DFT results

Crystal  Symmetry  Case  Theory  Remark  Result
triclinic Hg2Mg3S4Se2Zn  P1  -  HSE06  -  calculated band-gap energy 2.50 eV
hexagonal InTiZn  P6_3/mmc  -  HSE06  -  elastic stiffness c33 200.8 GPa; elastic stiffness c44 67.26 GPa; Voigt-Reuss-Hill Poisson ratio ν_VRH 0.255; longitudinal sound velocity vl (polycrystalline) 5.084 km/s; aggregate shear-wave velocity VS 2.917 km/s; Debye temperature derived from elastic moduli 371.0 K
rhombohedral PSi3Ta4  R-3m  -  PET-MAD-S 1.6 (machine-learned potential)  -  GH 63.55 GPa; VRH Young's modulus 168.3 GPa; elastic stiffness c11 240.7 GPa; elastic stiffness c12 109.0 GPa; elastic stiffness c13 134.7 GPa; elastic stiffness c33 199.1 GPa
trigonal Al2FeOZr4  P-3m1  -  GAM  -  volume 17.2 Å3/atom
tetragonal Pd5SbSc  P4/mmm  -  PBEsol+SOC  -  enthalpy of formation -0.69 eV per atom
BaSrHgGe  P4/nmm  -  r²SCAN  -  volume 32.2 Å3/atom
tetragonal CS2  P4_2/mnm  at a pressure of 2 GPa  HSE06  -  calculated band-gap energy 3.08 eV
tetragonal ordered HgS0.4Te0.6  I-4m2  -  PBEsol  -  GH 12.64 GPa; VRH Young's modulus 34.82 GPa; elastic stiffness c11 73.16 GPa; elastic stiffness c12 29.28 GPa; elastic stiffness c13 41.84 GPa; elastic stiffness c33 55.75 GPa
triclinic AlBrI2  P-1  at a pressure of 4 GPa  r2SCAN+D3(BJ)  -  calculated minimum direct energy gap 3.096 eV
rhombohedral F6GaTl  R-3  (0001)-plane biaxial strain: -1.5%  HSE06  doubtful  directional harmonic mean hole mass ⟨1/mh*⟩⁻¹ 2.219 m₀
Ca6As3P  Cm  -  LDA  doubtful: it includes the strain energy of another functional's geometry  enthalpy of formation -1.26 eV per atom
Zn2HfPbO6  R3  -  TASK  -  calculated minimum direct energy gap 1.930 eV